Q: What does r2SCAN meta-GGA give for cubic scandium dodecaboride?
A: The electric field gradient (EFG) V_zz at scandium nuclei is 0.00 ×10²¹ V/m², the electric field gradient (EFG) V_zz at boron nuclei is 1.28 ×10²¹ V/m², the B-site field-gradient asymmetry parameter is 0.89, the modulus of the boron nuclear quadrupole coupling e²Qq/h is 1.26 MHz and the highest pure quadrupole resonance frequency of boron is 0.709 MHz.